DFT results

compound & system & functional & remark & VRH bulk modulus [GPa] & G$_H$ [GPa] \\
\hline
Y- and H-doped o-ZrO$_2$ (Pca2₁), Y on 3.12% of cation sites and H on 1.56% of anion sites & stress-free, one quasi-random Zr31YO63H cell & DFT (LDA) & not checked against measurements & 222 & 107 \\
O-deficient Mg-doped monoclinic HfO$_2$ (P21/c), 3.12% of cations replaced by Mg, 1.56% of O sites vacant to balance the dopant and 3.12% more vacant and uncompensated & stress-free, one quasi-random Hf31MgO61 cell & r²SCAN+rVV10 & not checked against measurements & 187 & 98 \\
Sr-doped polar orthorhombic (Pca2_1) ZrO$_2$ with Sr on 3.12% of cation sites, compensating vacancies on 1.56% and uncompensated vacancies on 1.56% of the O sites & stress-free, one quasi-random Zr31SrO62 cell & DFT-r2SCAN & not checked against measurements & 194 & 97 \\
polar orthorhombic (Pca21) HfO2 with La on 3.12% of the cation sites and H on 1.56% of the anion sites & stress-free, one quasi-random Hf31LaO63H cell & DFT-r2SCAN & not checked against measurements & 214 & 113 \\